Q: What does DFT (r2SCAN) give for an O atom (bonded to 1 In and 2 Zn at 1.88 to 2.03 Å) in a-InGaZnO₄ (low density, 5.24 g/cc) (no defects, quench #7) (remark: such values missed their lab check; a learned potential made the glass)?
A: The oxygen-17 quadrupolar coupling C_Q is 5.26 MHz and the asymmetry η_Q of the quadrupole coupling tensor is 0.63.

Task: estimate the RPBE//rev-vdW-DF2 result for the reaction Al(acac)Cl2* → Al(acac)Cl* + Cl* on Al-terminated θ-CuAl2(001) (acac: acetylacetonate) (remark: this method puts whole depositions too far uphill; an adsorbate has partly split; the surface itself rearranges).
Answer: energy change of the surface reaction, each species adsorbed on its own -0.16 eV

Q: What does PBEsol + SOC + Boltzmann transport give for Al/Pt-terminated B20 PtAl(100) with a flat, clean surface (cut with its top layer 0.92 Å above the next (Al/Pt) layer, termination variant 1, primitive surface cell) (remark: the same calculation in r2SCAN missed its lab check on pure metals; leaves out conduction by topological surface states)?
A: The fraction of drift momentum lost in surface scattering, 1 - p (0 if specular) is 0.363, the thickness-normalized surface resistivity contribution, Δρ·t per surface, thick film, current-direction average is 24.71 μΩ cm nm, the excess resistivity–thickness product per surface in the thick-film limit, along the less resistive of two orthogonal in-plane directions is 23.40 μΩ cm nm, the per-surface coefficient of the 1/d term in the resistivity of a thick film of thickness d, along the more resistive of two perpendicular in-plane axes is 26.04 μΩ cm nm, the non-specularity 1 − p of electron scattering, unrelaxed geometry (0 if specular) is 0.341 and the excess resistivity × film thickness per surface, thick-film limit, assuming completely diffuse surface scattering is 68.01 μΩ cm nm.

Q: What does hybrid DFT (HSE06) give for Pca2₁ ZrO₂ with 18.8% Sb on cation sites, compensated by vacancies on 4.69% of O sites (σ = 0, single SQS configuration, Zr₂₆Sb₆O₆₁) (remark: not checked against measurements)?
A: The average ion-clamped dielectric constant ε_∞ is 4.88.

Task: estimate the rev-vdW-DF2//r²SCAN+rVV10 result for a full inhibitor layer of butanethiol (bound by BuSH + NH2* → C4H9S* + NH3) on Si(100)-(2×1):NH₂,H (one pair per dimer, NH₂ confined to one side of the dimer row) (1.18 nm² periodic slab, molecular surface concentration 3.4 nm⁻²) (remark: r2SCAN+rVV10 missed its lab check on layers' densities and losses; this layer may not form).
Answer: average reaction energy per molecule -0.59 eV and energy change on re-adsorption of the most loosely bound inhibitor molecule -0.51 eV

Q: What does r²SCAN+rVV10 give for AlN(10-10), with one NH2 on each top Al and one H on each top N, after adsorbing 1.1 HCl per nm² (in-plane supercell area: 0.93 nm2)?
A: The vacuum-level shift ΔE_vac from the unmodified surface, with the slab-interior potential as reference is 0.44 eV.

Q: What does r²SCAN+rVV10//rev-vdW-DF2 give for the reaction CHC* → C2* + H* on Ir(211) (remark: not checked against measurements)?
A: The energy change of the surface reaction, each species adsorbed on its own is 0.09 eV.

Task: estimate the BEEF-vdW on rescaled rev-vdW-DF2 geometries result for the As_Co defect 0.2 Å beneath the Al/Co-terminated (110) surface of CoAl (off-site relaxation of As) (remark: the same calculation in rev-vdW-DF2 missed its lab check on pure metals).
Answer: energy to replace one cobalt atom with arsenic, referred to gaseous AsH₃ less 3/2 H₂ and to ferromagnetic solid cobalt -0.78 eV and segregation energy E_seg with respect to the same type of site at a depth of 4.1 Å (negative if this site is favoured) -3.14 eV

Q: What does r²SCAN+rVV10 give for wurtzite GaN co-doped with Sr (12.5% of cation sites) and Hf (12.5% of cation sites) (fully relaxed, single Ga₃₆Sr₆Hf₆N₄₈ SQS, single domain)?
A: The electronic (clamped-ion) part of the piezoelectric coefficient e33 is -0.82 C/m², the internal-strain part of the piezoelectric stress constant e33 is 1.77 C/m² and the clamped-ion elastic stiffness constant c33 is 373 GPa.

Task: estimate the transition-state theory on rev-vdW-DF2//r²SCAN+rVV10 result for the reaction [C6H6N]* + TiCl4 → Cl* + [C6H6N]TiCl3 at a full inhibitor layer of aniline (bound by aniline + OH* → C6H6N* + H2O; 2.7 per nm²), less one molecule per cell, on a-TiO₂ with an OH site density of 4.1 sites/nm² (at a gas pressure of 10 Pa, in a 1.46 nm² simulation cell) (remark: not checked against measurements; from a constrained structure, not a true saddle; one patch of a glass that a learned potential made; the products lie above the transition state; with estimated vibrations).
Answer: log10 of the first-order rate constant for reaction of the adsorbed species, in s⁻¹, at 250 °C 2.3

Task: estimate the HISS result for normal In-O bond near the interface of a-Al₂O₃ on a-InGaZnO₄ (3.3 Å into the amorphous InGaZnO4 from interface 2, total charge 0, reaction: In-O + HF → In-F + H-O) (remark: one path at one site in one model; a higher saddle may be missing; more than one step, with one saddle converged; no saddle lies above both ends; not checked against measurements).
Answer: energy at the top of the minimum-energy path relative to the unreacted neutral site and isolated HF 0.13 eV

Task: estimate the HSE06+rVV10 on r²SCAN+rVV10 geometries result for Rh adatom on free-standing N-doped monovacancy graphene, with the 3 atoms around the C vacancy replaced by N (remark: not checked against measurements; assumes that the spin changes freely; leaving the opening costs more).
Answer: through-plane migration barrier across the sheet from the landing site 2.94 eV

Task: estimate the PBEsol on r²SCAN+rVV10 geometries result for a perovskite cell of 4 SrTiO₃ units with 3 of its strontium atoms replaced by barium (lowest arrangement found, (110) film at -2% biaxial strain, space group Pmm2, pseudocubic axes a ≤ b) (remark: not checked against measurements; for one orientation of the dopants).
Answer: site-averaged aa component of the Ba Born effective charge tensor 2.81 e, avg. Ba Born effective charge (BEC, bb component) 2.81 e, site-averaged BEC of Ba along c 2.76 e, site-averaged aa component of the Sr Born effective charge tensor 2.61 e, avg. Sr Born effective charge (BEC, bb component) 2.61 e and site-averaged BEC of Sr along c 2.59 e

Q: What does optB86b-vdW give for a bilayer of WSSe (Se-W-S from the bottom) on WSe2 in AbA AbA stacking (sites labeled bottom to top, uppercase for anions and lowercase for cations, strained to the same lattice parameter) (remark: not checked against measurements)?
A: The potential step (top vacuum minus bottom vacuum) is -710.5 mV.

Task: estimate the DFT (r2SCAN) result for the Σ21 (111) twist grain boundary in fluorite CoSi2.
Answer: nearest-neighbor Co-Co distance (shortest) 2.67 angstrom, shortest Co-Si contact 2.17 angstrom and nearest-neighbor Si-Si distance (shortest) 2.27 angstrom

Task: estimate the DFT (r2SCAN) result for an O atom (bonded to 1 Ga and 3 Zn; 3.87 Å from the defect) at interstitial H (charge -1; as H on metal; nearest metals Zn at 1.7 Å, Zn at 1.8 Å, Ga at 2.5 Å, Zn at 3.1 Å and Ga at 3.3 Å) in amorphous Ga-Zn oxide (Ga:Zn = 1:1) (remark: such values missed their lab check; a learned potential made the glass; usually not the lowest form at this charge).
Answer: oxygen-17 quadrupolar coupling C_Q -3.26 MHz and asymmetry η_Q of the quadrupole coupling tensor 0.80

Q: What does DFT (PBEsol) give for the band of the Si-O stretch of OH bonded to Si (mixed with the bend of OH bonded to Si; one mode per cell) at the reacting site after the step O-HfCl3* + H2O → O-HfCl2(OH)* + HCl (earlier: HfCl4 binds at O-H and loses Cl as HCl) on Q³ α-cristobalite SiO₂(101) surface (4.9 SiOH nm⁻²) (slab model with a cell area of 1.6 nm²) (remark: not checked against measurements; the product may have lower forms)?
A: The surface-normal component of the infrared intensity per cell is 38 km/mol.

Task: estimate the DFT (PBEsol) result for pseudomorphic Ru on bare TiN(100) (remark: the same calculation in r2SCAN+rVV10 missed its lab check on wetting).
Answer: ΔE per atom for adding monolayer 1 from unstrained bulk metal (< 0 for wetting) 1.75 eV, differential formation energy per atom of monolayer 2 (reference: unstrained bulk metal) 0.08 eV, differential formation energy per atom of monolayer 3 (reference: unstrained bulk metal) 0.60 eV, difference in surface energy between the 1 ML-covered and clean substrate, film atoms referenced to the bulk metal 3.14 J m⁻² and binding energy per atom of the first monolayer relative to free atoms (positive = bound) 6.02 eV

Task: estimate the r²SCAN+rVV10 result for Gd,Ge-codoped m-ZrO₂ (P21/c), 6.25% Gd and 3.12% Ge per cation site, compensating V_O on 1.56% of O sites (σ = 0, single SQS configuration, Zr₂₉Gd₂GeO₆₃).
Answer: average Born effective charge of Gd 4.00 e, average Born effective charge of Zr 5.27 e, average Born effective charge of Ge 4.00 e and average Born effective charge of O -2.61 e

Task: estimate the PW6B95-D3(BJ)//ωB97X-D3(BJ) result for an intermediate of the gas-phase reaction HfI4 + HOSiH2OSiH2OH → Hf(OSiH2OSiH2OH)I3 + HI (singlet, whose only reacting bonds are the old Hf-I and the old H-O and the new Hf-O and the new H-O; path: proton relay through the neighboring OH; second reactant: a molecular model of a pair of neighbouring silanols; surface modeled: silica) (remark: not checked against measurements).
Answer: 298 K enthalpy referenced to the isolated reactants -52.1 kJ/mol

Task: estimate the r²SCAN with HSE06 band edges result for Ta on Ce's site in ceria (CeO2) (Fm-3m) (in the growth that favours it most, with chemical potentials relative to the elements of -3.22 eV for Ta and -4.6 eV for Ce) (remark: not checked against measurements).
Answer: formation energy E_f of the defect with charge +1 for a Fermi level at the top of the valence band -1.82 eV and formation energy with the Fermi level at midgap 0.00 eV

Task: estimate the scalar-relativistic r²SCAN result for a neutral Cl atom interacting with a neutral Cr atom in vacuum (lowest-energy electronic solution found).
Answer: E(HOMO) at a distance of 0.5 Å -4.25 eV, E(HOMO) at a distance of 0.6 Å -5.36 eV, E(HOMO) at a distance of 0.7 Å -4.99 eV, E(HOMO) at a distance of 0.8 Å -5.08 eV, E(HOMO) at a distance of 0.9 Å -4.79 eV and E(HOMO) at a distance of 1 Å -3.99 eV

Task: estimate the ωB97M(2)//PBE0-D3(BJ) result for the gas-phase reaction CHCOH → CHCO + H.
Answer: Δ_rH(298 K) 298.5 kJ/mol

Task: estimate the DFT (r2SCAN) result for the Σ5 (001) twist grain boundary in rock-salt TiN (remark: not checked against measurements).
Answer: GB energy 2.335 J m⁻² and areal excess volume 0.51 angstrom

Q: What does rev-vdW-DF2 give for HCO adsorbed on Rh(111) precovered with 6.0 CO per nm² (1.01 nm² cell) (remark: this method missed its lab check on clean surfaces)?
A: The formation energy relative to CH₄(g), H₂O(g) and H₂(g) is 1.19 eV.

Task: estimate the r²SCAN+rVV10 result for S-substituted amorphous HfO₂ (7.5 O/nm² replaced, initially bare surface) (in-plane supercell area: 1.20 nm2) (remark: a rebuilt layer, which a real surface needn't reach; one patch of a glass that a learned potential made; the slab may be too thin).
Answer: avg. Bader partial charge prior to modification, surface Hf binding 1 added S 2.68 e, post-modification mean Bader charge of surface Hf bound to 1 added S 2.61 e, avg. Hf-O back bond length, surface before modification, intact bonds, surface Hf with 1 added S 2.105 angstrom and mean interatomic distance along intact Hf–O back bonds in the modified surface, for surface Hf binding 1 added S 2.109 angstrom

Q: What does r²SCAN+rVV10 give for an inhibitor layer of phenylphosphonic acid (bound by PhPO3H2 → PC6H6O3* + ½ H2) on clean Cu(111) (1.48 nm² periodic slab model) (remark: this method missed its lab check on layers' densities and losses)?
A: The full-layer coverage, until sites run out or further molecules gain over 1.2 eV less than the first is 4.7 molecules per nm².

Q: What does r²SCAN+rVV10//rev-vdW-DF2 give for SiHI* ⟶ SiH* + I* at the Ni-terminated (100) facet of δ-phase Ni₂Si (lattice constants b < a < c) (remark: not checked against measurements)?
A: The energy change of the surface reaction, each species adsorbed on its own is -0.48 eV.

Q: What does transition-state theory on RPBE//r²SCAN+rVV10 give for the reaction Br* + H* → HBr(g) (recombinative desorption) at two neighbouring atoms of a step's edge (Si-Br and Si-H) on H-precovered 4H-SiC(0001̄) surface with bilayer steps, bare only where the reaction needs open sites (2.62 nm² simulation cell) (remark: r2SCAN+rVV10 missed its lab check on barriers; a spin crossing wasn't calculated; the products lie above the transition state; the saddle may be that of another motion)?
A: The log10 k (k in s⁻¹) at 1100 °C is 2.8, the log10 k (k in s⁻¹) at 1350 °C is 4.7 and the log10 k (k in s⁻¹) at 1600 °C is 6.2.

Q: What does LAK give for Ti₄P₃ (titanium phosphide) (I4̄3d) (r²SCAN geometry)?
A: The average carrier speed at the Fermi level is 3.16 ×10⁵ m/s.

Q: What does harmonic transition-state theory on RPBE//rev-vdW-DF2 give for CH₂C* → CH₂* + C* on Al/Sc-terminated Al₃Sc(111) (remark: an adsorbed atom has sunk below the surface)?
A: The log₁₀(k_−1/s⁻¹), reverse step, per site with θ = 1 for each reacting adsorbate, T = 300 °C is -5.3.

Q: What does transition-state theory on PBE0-D3(BJ) give for the gas-phase reaction AsH2(NEt2) → AsH2(NHEt) + C2H4 (remark: not checked against measurements)?
A: The log10[k∞(200 °C)/s⁻¹] is -15.7, the log10[k∞(300 °C)/s⁻¹] is -10.6 and the log10[k∞(400 °C)/s⁻¹] is -7.0.